Simulation summary

We ran ωB97X-D3(BJ) on the transition state of the gas-phase abstraction Cu(dmap)2 + H → Cu(CH3N(CH2)CH2CH(CH3)O)(dmap) + H2 (singlet path; dmap: 1-dimethylamino-2-propoxide) (remark: spin-contaminated) and found that its abs(ν_imag) is 412 1/cm, its bond length d_Cu–H of the additional bond between the two reacting species is 1.78 Å, its Cu-H MBO (additional reactant–reactant bond) is 0.37, its net Hirshfeld charge on the first reactant moiety is 0.05 e and its magnitude of the net spin population on the first reactant's atoms is 0.08.

We ran ωB97X-D3(BJ) on the gas-phase transition state leading from NH3 + SiCl(OSiH3)3 to HCl + Si(NH2)(OSiH3)3 (singlet path; second reactant: a molecular model of a chloride; surface modeled: silica) and found that its abs(ν_imag) is 121 1/cm and its net Hirshfeld charge on the first reactant moiety is 0.40 e.

We ran ωB97X-D3(BJ) on the gas-phase transition state leading from PtCl2(CO) and SiH4 to the oxidative-addition product PtH(SiH3)Cl2(CO) (step 2 of the 2-step path with 2S+1 = 1) and found that its abs(ν_imag) is 20 1/cm and its net Hirshfeld charge on the first reactant moiety is -0.07 e.

When the transition state for the gas-phase silylation reaction Ga(CH3)3 + SiH2Cl2 → Ga(SiHCl2)(CH3)2 + CH4 (singlet pathway) is calculated with ωB97X-D3(BJ), the abs(ν_imag) is 1360 1/cm, the bond length d_Ga–H of the additional bond between the two reacting species is 1.68 Å, the Ga-H MBO (additional reactant–reactant bond) is 0.26 and the net Hirshfeld charge on the first reactant moiety is 0.08 e.

We ran ωB97X-D3(BJ) on the first-order saddle point on the gas-phase ligand-exchange pathway from Rh(CH2CHCH2)(CO)2 + Al(CH3)3 to Rh(CH3)(CO)2 + Al(CH2CHCH2)(CH3)2 (step 1 of the 2-step path with 2S+1 = 1) and found that its abs(ν_imag) is 137 1/cm, its bond length d_Rh–Al of the additional bond between the two reacting species is 2.67 Å, its Rh-Al MBO (additional reactant–reactant bond) is 0.20 and its net Hirshfeld charge on the first reactant moiety is 0.21 e.

We ran ωB97X-D3(BJ) on the SiH2I2 + HCl → SiHClI2 + H2 protolysis transition state in the gas phase (singlet pathway) and found that its abs(ν_imag) is 915 1/cm, its bond length d_Si–H of the additional bond between the two reacting species is 1.80 Å, its Si-H MBO (additional reactant–reactant bond) is 0.21 and its net Hirshfeld charge on the first reactant moiety is 0.13 e.

When the MoOF4 + HI → MoOF3I + HF protolysis transition state in the gas phase (singlet pathway) is calculated with ωB97X-D3(BJ), the abs(ν_imag) is 725 1/cm and the net Hirshfeld charge on the first reactant moiety is 0.04 e.

When the transition state for the gas-phase silylation reaction ScCl3 + Si2H6 → Sc(SiH3)Cl2 + SiH3Cl (singlet pathway) is calculated with ωB97X-D3(BJ), the abs(ν_imag) is 213 1/cm, the bond length d_Sc–Si of the additional bond between the two reacting species is 3.18 Å, the Sc-Si MBO (additional reactant–reactant bond) is 0.16, the bond length d_Sc–H of the additional bond between the two reacting species is 2.19 Å, the Sc-H MBO (additional reactant–reactant bond) is 0.21 and the net Hirshfeld charge on the first reactant moiety is -0.10 e.

We ran ωB97X-D3(BJ) on the transition state of the gas-phase oxygen transfer Ru(dmbd)(CO)2 + N2O → RuO(dmbd)(CO)2 + N2 (singlet path; dmbd: 2,3-dimethylbutadiene) (remark: spin-contaminated) and found that its abs(ν_imag) is 671 1/cm, its net Hirshfeld charge on the first reactant moiety is 0.30 e and its magnitude of the net spin population on the first reactant's atoms is 0.58.

We ran ωB97X-D3(BJ) on the saddle point for the gas-phase MoOF4 + H2 → MoH(OH)F4 addition (singlet pathway) and found that its abs(ν_imag) is 1542 1/cm, its bond length d_Mo–H of the additional bond between the two reacting species is 1.91 Å, its Mo-H MBO (additional reactant–reactant bond) is 0.23 and its net Hirshfeld charge on the first reactant moiety is -0.07 e.

When the transition state of the gas-phase silylation SiH(N(CH3)2)3 + SiH4 → CH3N(CH3)SiH(SiH3)N(CH3)CH3 + HN(CH3)2 (singlet pathway) is calculated with ωB97X-D3(BJ), the abs(ν_imag) is 145 1/cm and the net Hirshfeld charge on the first reactant moiety is 0.38 e.

When the transition state of the gas-phase silylation AlH(CH3)2 + SiHCl3 → Al(SiCl3)(CH3)2 + H2 (singlet path) is calculated with ωB97X-D3(BJ), the abs(ν_imag) is 1157 1/cm, the bond length d_Al–H of the additional bond between the two reacting species is 1.70 Å, the Al-H MBO (additional reactant–reactant bond) is 0.29 and the net Hirshfeld charge on the first reactant moiety is 0.06 e.

We ran ωB97X-D3(BJ) on the transition state of the gas-phase ligand exchange ReF6 + Al(CH3)3 → Re(CH3)F5 + Al(CH3)2F (doublet path) and found that its abs(ν_imag) is 110 1/cm, its net Hirshfeld charge on the first reactant moiety is 0.19 e and its fragment spin population of reactant 1 is 0.99.

We ran ωB97X-D3(BJ) on the transition state for the gas-phase silylation reaction YCl3 + Si2H6 → Y(SiH3)Cl2 + SiH3Cl (singlet pathway) and found that its abs(ν_imag) is 157 1/cm, its bond length d_Y–Si of the additional bond between the two reacting species is 3.25 Å, its Y-Si MBO (additional reactant–reactant bond) is 0.14, its bond length d_Y–H of the additional bond between the two reacting species is 2.35 Å, its Y-H MBO (additional reactant–reactant bond) is 0.20 and its net Hirshfeld charge on the first reactant moiety is -0.04 e.

We ran ωB97X-D3(BJ) on the transition state of the gas-phase insertion SiCl(CH3)3 + SiH2 → CH3Si(CH3)2SiH2Cl (singlet path) and found that its abs(ν_imag) is 248 1/cm and its net Hirshfeld charge on the first reactant moiety is 0.09 e.

We ran ωB97X-D3(BJ) on the transition state for the gas-phase silylation reaction MoO2Cl2 + Si2H6 → MoO2(SiH3)Cl + SiH3Cl (singlet pathway) and found that its abs(ν_imag) is 170 1/cm and its net Hirshfeld charge on the first reactant moiety is -0.23 e.